A (001)-oriented surface of beta-Na3SbS4 (film 17.8 angstroms in thickness) was studied in LDA, where its E_vac − E_VBM equals 6.05 eV.
cubic TaMn2Al [Fm-3m, #225] was studied in PBEsol, where its lattice parameter a equals 5.938 Å, its mass density equals 10.08 g/cm³, its average nearest-neighbour interatomic distance equals 2.571 Å and its shortest nearest-neighbor distance equals 2.571 Å.
An isolated sheet of rhombohedral InSbTe3 [R3m, #160] (1L nanosheet) was studied in PBE+D3(BJ) (remark: doubtful), where its E_vac − E_CBM equals 4.50 eV.
A (010)-oriented surface of orthorhombic Ga2AlN3 [Immm, #71] (film 4.2 angstroms in thickness) was studied in PBE0@PBE, where its E_vac − E_CBM equals 2.50 eV.